Computed values

crystal & space group & functional & remark & result \\
\hline
SrCaGaGeN & P2$_1$/m & r²SCAN with spin–orbit coupling & The undoped crystal's own electrons and holes change the coefficient by 10 μV/K or more up to 10¹⁸ per cm³ at 300 K, up to 10¹⁹ at 600 K and up to 10²⁰ at 900 K, and the second set's often at heavier doping and lower temperature too. Those values hang on the gap, and on giving electrons and holes the same relaxation time. r2SCAN usually makes a gap too narrow. HSE06 gives these bands a gap of 0.49 eV & intrinsic thermopower at 300 K with a scattering rate proportional to the density of states 350 μV K⁻¹; intrinsic thermopower at 600 K with a scattering rate proportional to the density of states 206 μV K⁻¹; intrinsic thermopower at 900 K with a scattering rate proportional to the density of states 163 μV K⁻¹ \\
YSbSe$_3$ & P2$_1$/m & HSE06 with spin–orbit coupling & - & intrinsic thermopower at 600 K with a scattering rate proportional to the density of states -192 μV K⁻¹; intrinsic thermopower at 900 K with a scattering rate proportional to the density of states -235 μV K⁻¹ \\